{"compound": "aqueous reaction H3PO4 + In(OH)2(OIn(OH)2(H2O))(H2O) → P(O)(OH)2(OIn(OH)2(H2O)) + In(OH)3(H2O)", "system": "1 M in pure H2O, no dissociation, no explicit solvent waters", "method": "ωB97M-V/C-PCM//B3LYP-D4", "remark": "checked against only a few measurements", "change in Gibbs energy on reaction at 25 °C [kJ/mol]": 2.3}
{"compound": "a-In–Ga–Zn–O with cation ratio In:Ga:Zn = 3:1:1", "system": "O atom (bonded to 4 In and 1 Zn; 2.66 Å from the defect) at an O vacancy holding one H (charge -1; as H on metal; the missing O was bonded to 2 In and 2 Zn; nearest metals Zn at 2.0 Å, In at 2.3 Å, In at 2.4 Å, Ga at 2.5 Å and Zn at 2.6 Å)", "method": "LAK on r2SCAN geometries", "remark": "such values missed their lab check; a learned potential made the glass; it may ionize in a larger cell; metals trap two of the electrons, and in HSE06 such forms are almost never as stable as charge +1", "electric quadrupole coupling constant C_Q of the O-17 nucleus [MHz]": -2.06}
{"compound": "Rh7B3", "space_group": "P63mc", "system": "r2SCAN structure", "method": "LAK + Boltzmann transport with a constant mean free path", "remark": "not checked against measurements", "orbital magnetoresistance with the field perpendicular to the current (three-axis average, field × mean free path = 100 T nm) [%]": 3.7, "orbital magnetoresistance with the field perpendicular to the current (three-axis average, field × mean free path = 1000 T nm) [%]": 59, "longitudinal orbital magnetoresistance Δρ/ρ at Bℓ = 100 T nm, averaged over three axes [%]": 1.0, "longitudinal orbital magnetoresistance Δρ/ρ at Bℓ = 1000 T nm, averaged over three axes [%]": 13}
{"compound": "C2H4 on the fully Si–CH3 terminated Si(111) surface", "system": "molecular adsorption, coverage 0.87 nm⁻²", "method": "r2SCAN+rVV10", "remark": "at best metastable, as a reacted form is lower in r2SCAN+rVV10", "closest-contact distance between adsorbate C and surface H atoms not bonded to each other [Å]": 2.87, "largest change in d(C–H) from the free to the adsorbed molecule [Å]": 0.001, "largest change in C-C bond length on adsorption [Å]": 0.000}
{"compound": "clean β-Si3N4(10-10) surface", "system": "etch step HF(g) → F (on 1 Si) + H (on 1 N), with the surface's N-Si parted (HF splitting its H-F bond, starting over Si and N), 1.32 nm² surface cell", "method": "r2SCAN+rVV10", "remark": "the product has a lower form", "change in outward dipole moment per cell from the initial surface to the adsorbed products [e Å]": 0.07}
{"compound": "hydrogenated amorphous silicon carbonitride (SiCN:H) with 39% H (modelled as Si36N22C28H54)", "system": "one NH3 molecule, at one cell's bottleneck, centred 1.84 Å from the nearest atom of the undisturbed glass, closest contact H to H 1.97 Å", "method": "PBE0-D3(BJ) on r2SCAN+rVV10 geometries", "remark": "not checked against measurements; the glass is a bond-switching model", "ETS − E_gas for permeation (TS: highest point of the easiest path through the glass, gas: free-gas reference state) [eV]": -0.01, "activation energy for diffusion, from the most stable site to the top of the easiest path through the glass [eV]": 0.44}
{"compound": "indium gallium zinc oxide", "space_group": "R3m", "system": "point defect Sb_Ga, ordered structure, +2 charge state, defect concentration 1×10²⁰ cm⁻³, electron-phonon scattering neglected", "method": "PBEsol (partly with r2SCAN force constants) + T-matrix and Boltzmann transport", "remark": "the same calculation in r2SCAN missed its lab check on dopants that give free carriers; the defect's scattering is probably a little low; the real, disordered material conducts heat much less well", "lattice thermal conductivity perpendicular to the c axis at 300 K [W/(m K)]": 22.1, "lattice thermal conductivity along the c axis at 300 K [W/(m K)]": 17.3}
{"compound": "amorphous In-Ga-Zn oxide (In:Ga:Zn = 2:1:2)", "system": "14 Ga atoms, defect-free, quenched sample 2", "method": "r²SCAN", "remark": "not checked against measurements; a learned potential made the glass", "site-to-site standard deviation of the initial-state gallium 1s core-level shift [eV]": 0.17, "most negative Ga 1s core-level binding-energy shift from the average (initial-state approximation) [eV]": -0.37, "most positive initial-state Ga 1s chemical shift from the average binding energy of these gallium atoms [eV]": 0.21}
{"compound": "β-gallium(III) oxide", "system": "(N_O + Ga_i) complex, charge 0, on the O site with 3 Ga at 1.84 to 1.94 Å, atom: Ga with 3 O at 1.88 to 2.15 Å, 1 N at 1.93 Å and 1 Ga at 2.23 Å, part of the defect", "method": "r²SCAN", "QTAIM atomic charge of Ga in the ground state [e]": 1.25}
{"compound": "amorphous In-Ga oxide (In:Ga = 1:2)", "system": "O atom (bonded to 1 In and 2 Ga at 1.83 to 2.09 Å), defect-free, quenched sample 1", "method": "LAK on r2SCAN geometries", "remark": "such values missed their lab check; a learned potential made the glass", "electric quadrupole coupling constant C_Q of the O-17 nucleus [MHz]": 5.10}
{"compound": "GaEt3 adsorbed on amorphous HfO2 with 6.7 OH per nm²", "system": "molecular adsorption, coverage 0.84 nm⁻²", "method": "rev-vdW-DF2//r2SCAN+rVV10", "remark": "not checked against measurements; one small patch, and a learned potential made the glass", "energy of adsorption, negative when adsorption is favorable [eV]": -1.12}
{"compound": "anatase-phase TiO2 in which 2 Y and 1 W replace Ti atoms in a cell of 8 formula units", "system": "lowest in energy of the arrangements tried, cell shape and volume relaxed, space group P1", "method": "r2SCAN+rVV10", "remark": "not checked against measurements; the anatase cell is partly reconstructed", "length of the shortest cell axis [Å]": 3.723, "intermediate lattice parameter [Å]": 3.845, "length of the longest cell axis [Å]": 10.589, "cell volume per formula unit [Å^3]": 37.21, "maximum displacement d_max from ideal sites [Å]": 1.26}
{"compound": "amorphous oxide of In and Ga in the atomic ratio 3:1", "system": "O atom (bonded to 2 In and 1 Ga at 2.03 to 2.08 Å), quenched sample no. 4, free of defects", "method": "r²SCAN", "remark": "such values missed their lab check; a learned potential made the glass", "electric quadrupole coupling constant C_Q of the O-17 nucleus [MHz]": 5.22, "asymmetry parameter η of the electric field gradient tensor": 0.63}
{"compound": "a-In–Ga–Zn–O with cation ratio In:Ga:Zn = 1:1:2", "system": "O atom (bonded to 1 Ga and 2 Zn; 2.71 Å from the defect) at an O vacancy holding one H (charge -1; as H on metal; the missing O was bonded to 1 In, 1 Ga and 2 Zn; nearest metals In at 1.7 Å, In at 2.1 Å, Zn at 2.2 Å, Ga at 2.7 Å and Zn at 3.2 Å)", "method": "HSE06 on r2SCAN geometries", "remark": "such values missed their lab check; a learned potential made the glass; metals trap two of the electrons, and in HSE06 such forms are almost never as stable as charge +1; includes a lasting rearrangement of the glass", "electric quadrupole coupling constant C_Q of the O-17 nucleus [MHz]": 5.47}
{"compound": "substitutional Br on the S site in freestanding 2H-WS2 monolayer", "method": "HSE", "remark": "not checked against measurements", "formation enthalpy of the neutral defect relative to solid Br and α-S [eV]": 2.28}
{"compound": "interstitial H in a stack of amorphous HfO2 between TaN(001) electrodes with 4.8 more O per nm²", "system": "9.6 Å from the electrode's outer plane at interface 1, in the amorphous HfO2, 8.0×10¹³ per cm²", "method": "HSE", "remark": "one site in one model", "charge state at the electrode Fermi level [e]": -1, "defect-induced gain in Bader electrons of the electrode": -0.44, "d_min of the H atom (bond to Hf) [Å]": 1.95, "qB(H), the net Bader charge [e]": -0.56}